DFT results

According to r²SCAN, against HSE06's band edges, interstitial hydrogen (H(i)) in BaLa2O4 (No. 227) has a donor transition level below the conduction band minimum of 1.47 eV, an acceptor level position above E_v of 3.36 eV, a distance of the deepest charge transition level from the closer band edge of 1.47 eV and a formation energy of interstitial H⁺ with the Fermi level at the valence band maximum (H2 gas reference) of -1.73 eV.
According to r²SCAN+rVV10, against HSE06's band edges, interstitial hydrogen (H(i)) in Ta3SeI4Br3 (No. 186) has a donor transition level below the conduction band minimum of 1.10 eV, an acceptor level position above E_v of 1.28 eV and a distance of the deepest charge transition level from the closer band edge of 0.46 eV.
According to r²SCAN, against HSE06's band edges, interstitial hydrogen (H(i)) in kesterite Cu2ZnSiTe4 has a donor transition level below the conduction band minimum of 0.86 eV, an acceptor level position above E_v of 0.40 eV, a distance of the deepest charge transition level from the closer band edge of 0.40 eV and a defect formation energy of interstitial hydrogen in the +1 charge state for E_F at the top of the valence band of 1.43 eV.
At the r²SCAN, against HSE06's band edges level, manganese at the tin position (Mn(Sn)) in Sr2SnO4 (No. 64) shows a donor transition level below the conduction band minimum of 3.82 eV, a depth of the deepest Mn level of 1.37 eV and an acceptor level position above E_v of 3.24 eV.
At the r²SCAN+rVV10, against HSE06's band edges level, interstitial H in AgBe2AlTe4 (I-42m) shows a donor transition level below the conduction band minimum of 1.76 eV, an acceptor level position above E_v of 0.66 eV, a distance of the deepest charge transition level from the closer band edge of 0.66 eV and a defect formation energy of interstitial hydrogen in the +1 charge state for E_F at the top of the valence band of 1.24 eV.
According to r²SCAN, against HSE06's band edges, interstitial hydrogen (H(i)) in Cs2GaAlTi2O8 (No. 4) has a donor transition level below the conduction band minimum of 1.91 eV, an acceptor level position above E_v of 4.18 eV, a distance of the deepest charge transition level from the closer band edge of 1.91 eV and a formation energy of interstitial H⁺ with the Fermi level at the valence band maximum (H2 gas reference) of -2.31 eV.
At the r²SCAN, against HSE06's band edges level, phosphorus at the sulfur position (P(S)) in Li2ZnGeS4 (No. 31) shows a donor transition level below the conduction band minimum of 2.05 eV, a dopant acceptor ionization energy E_A − E_V of 2.03 eV and a distance of the deepest charge transition level from the closer band edge of 1.39 eV.
At the r²SCAN, against HSE06's band edges level, phosphorus at the sulfur position (P(S)) in LiNd3SiS7 (No. 173) (remark: 4f levels left out) shows a donor transition level below the conduction band minimum of 1.99 eV, a dopant acceptor ionization energy E_A − E_V of 0.97 eV and a distance of the deepest charge transition level from the closer band edge of 0.97 eV.
At the r²SCAN, against HSE06's band edges level, N on O's site in Y3InO5S (R3m) shows a donor transition level below the conduction band minimum of 1.85 eV, an acceptor level position above E_v of 1.42 eV and a depth of the deepest N level of 1.20 eV.
At the r²SCAN+rVV10, against HSE06's band edges level, interstitial hydrogen (H(i)) in GaAl3Sb2As2 (No. 115) shows a donor transition level below the conduction band minimum of 1.17 eV, an acceptor level position above E_v of 0.38 eV, a distance of the deepest charge transition level from the closer band edge of 0.38 eV and a defect formation energy of interstitial hydrogen in the +1 charge state for E_F at the top of the valence band of 1.48 eV.
According to r²SCAN+rVV10, against HSE06's band edges, interstitial hydrogen (H(i)) in Ga4Al5Sb9 (No. 5) has a donor transition level below the conduction band minimum of 1.05 eV, an acceptor level position above E_v of 0.43 eV, a distance of the deepest charge transition level from the closer band edge of 0.43 eV and a defect formation energy of interstitial hydrogen in the +1 charge state for E_F at the top of the valence band of 1.50 eV.
According to r²SCAN, against HSE06's band edges, F on O's site in Nd2Si2O7 (P41212) (remark: 4f levels left out) has a donor transition level below the conduction band minimum of 1.19 eV, an acceptor level position above E_v of 5.04 eV and a depth of the deepest F level of 1.19 eV.
At the r²SCAN+rVV10, against HSE06's band edges level, interstitial hydrogen (H(i)) in Se8S (No. 5) shows a donor transition level below the conduction band minimum of 1.24 eV, an acceptor level position above E_v of 0.75 eV and a distance of the deepest charge transition level from the closer band edge of 0.75 eV.
At the r²SCAN, against HSE06's band edges level, interstitial hydrogen (H(i)) in BiSc3S6 (No. 11) shows a donor transition level below the conduction band minimum of 0.84 eV, a distance of the deepest charge transition level from the closer band edge of 0.84 eV, an acceptor level position above E_v of 1.59 eV and a defect formation energy of interstitial hydrogen in the +1 charge state for E_F at the top of the valence band of -0.06 eV.
According to r²SCAN, against HSE06's band edges, interstitial fluorine (F(i)) in double perovskite Sr2AlTaO6 (No. 225) has a donor transition level below the conduction band minimum of 3.01 eV, an acceptor level position above E_v of 2.19 eV and a distance of the deepest charge transition level from the closer band edge of 2.19 eV.
According to r²SCAN+rVV10, against HSE06's band edges, arsenic at the selenium position (As(Se)) in Sr3CaSe4 (No. 65) has a donor transition level below the conduction band minimum of 2.78 eV, a dopant acceptor ionization energy E_A − E_V of 1.18 eV and a distance of the deepest charge transition level from the closer band edge of 1.18 eV.
According to a hydrogen-like model (on r²SCAN's band mass), interstitial hydrogen (H(i)) in orthorhombic SrSnO3 (No. 62) (remark: a hydrogen-like estimate) has a donor transition level below the conduction band minimum of 0.02 eV and a distance of the deepest charge transition level from the closer band edge of 0.02 eV.
At the r²SCAN, against HSE06's band edges level, nickel at the copper position (Ni(Cu)) in Li3CuS2 (No. 132) shows a donor transition level below the conduction band minimum of 2.24 eV, a distance of the deepest charge transition level from the closer band edge of 0.94 eV, an acceptor level position above E_v of 2.16 eV, a classical capture barrier of 1.24 eV and an acceptor PL peak energy of 1.63 eV.
According to r²SCAN, against HSE06's band edges, boron at the silicon position (B(Si)) in AlSi3C3N (No. 156) has a donor transition level below the conduction band minimum of 3.11 eV, an acceptor level position above E_v of 1.03 eV, a distance of the deepest charge transition level from the closer band edge of 1.03 eV, an acceptor PL peak energy of 1.20 eV and a classical capture barrier of 0.39 eV.
At the r²SCAN, against HSE06's band edges level, interstitial Ru in Sr2HfGeO6 (I4/m) shows a donor transition level below the conduction band minimum of 3.22 eV and a distance of the deepest charge transition level from the closer band edge of 3.17 eV.
At the r²SCAN, against HSE06's band edges level, interstitial hydrogen (H(i)) in Ge5S6 (No. 216) shows a donor transition level below the conduction band minimum of 0.25 eV, an acceptor level position above E_v of 2.33 eV, a distance of the deepest charge transition level from the closer band edge of 0.25 eV and a defect formation energy of interstitial hydrogen in the +1 charge state for E_F at the top of the valence band of -0.49 eV.
According to r²SCAN, against HSE06's band edges, nickel at the copper position (Ni(Cu)) in CuBe2BS4 (No. 31) has a donor transition level below the conduction band minimum of 2.73 eV, an acceptor level position above E_v of 2.32 eV, a distance of the deepest charge transition level from the closer band edge of 1.34 eV, an acceptor PL peak energy of 2.08 eV and a classical capture barrier of 4.63 eV.
At the r²SCAN, against HSE06's band edges level, interstitial H in La3TaO7 (Pnma) shows a donor transition level below the conduction band minimum of 1.47 eV, an acceptor level position above E_v of 3.61 eV, a distance of the deepest charge transition level from the closer band edge of 1.47 eV and a formation energy of interstitial H⁺ with the Fermi level at the valence band maximum (H2 gas reference) of -2.04 eV.
According to r²SCAN, against HSE06's band edges, interstitial gold (Au(i)) in double perovskite La2MgGeO6 has a donor transition level below the conduction band minimum of 2.22 eV, an acceptor level position above E_v of 3.77 eV and a distance of the deepest charge transition level from the closer band edge of 2.22 eV.
According to r²SCAN, against HSE06's band edges, nitrogen at the oxygen position (N(O)) in x-Ca2SiO4 has a donor transition level below the conduction band minimum of 4.61 eV, a depth of the deepest N level of 3.03 eV and an acceptor level position above E_v of 3.10 eV.
At the r²SCAN+rVV10, against HSE06's band edges level, interstitial hydrogen (H(i)) in MoSeI (No. 216) shows a donor transition level below the conduction band minimum of 0.71 eV, an acceptor level position above E_v of 1.07 eV, a distance of the deepest charge transition level from the closer band edge of 0.71 eV and a defect formation energy of interstitial hydrogen in the +1 charge state for E_F at the top of the valence band of 1.11 eV.
According to r²SCAN, against HSE06's band edges, interstitial chlorine (Cl(i)) in La3BiO7 (No. 63) has a donor transition level below the conduction band minimum of 1.67 eV, a distance of the deepest charge transition level from the closer band edge of 1.05 eV and an acceptor level position above E_v of 1.05 eV.
According to r²SCAN+rVV10, against HSE06's band edges, indium at the tin position (In(Sn)) in RhSnCl5 (No. 14) (remark: relaxed again to a c axis 14% shorter than its try's) has a donor transition level below the conduction band minimum of 1.44 eV, an acceptor level position above E_v of 1.78 eV, a distance of the deepest charge transition level from the closer band edge of 1.44 eV, a peak emission energy E_em of the defect of 0.00 eV and a classical capture barrier of 0.00 eV.
At the r²SCAN, against HSE06's band edges level, interstitial fluorine (F(i)) in GaAlO3 (No. 148) shows a donor transition level below the conduction band minimum of 3.57 eV, an acceptor level position above E_v of 2.47 eV and a distance of the deepest charge transition level from the closer band edge of 2.47 eV.
According to r²SCAN+rVV10, against HSE06's band edges, interstitial hydrogen (H(i)) in B2AsP (No. 160) has a donor transition level below the conduction band minimum of 1.17 eV, an acceptor level position above E_v of 0.53 eV, a distance of the deepest charge transition level from the closer band edge of 0.53 eV and a defect formation energy of interstitial hydrogen in the +1 charge state for E_F at the top of the valence band of 2.83 eV.
According to r²SCAN, against HSE06's band edges, interstitial hydrogen (H(i)) in Tl2SrTe2 (No. 166) has a donor transition level below the conduction band minimum of 1.20 eV, an acceptor level position above E_v of 0.35 eV, a distance of the deepest charge transition level from the closer band edge of 0.35 eV and a defect formation energy of interstitial hydrogen in the +1 charge state for E_F at the top of the valence band of 1.62 eV.
According to r²SCAN, against HSE06's band edges, interstitial hydrogen (H(i)) in PbNd6Ge2S14 (No. 143) (remark: 4f levels left out) has a donor transition level below the conduction band minimum of 0.91 eV, an acceptor level position above E_v of 0.98 eV, a distance of the deepest charge transition level from the closer band edge of 0.91 eV and a defect formation energy of interstitial hydrogen in the +1 charge state for E_F at the top of the valence band of 0.51 eV.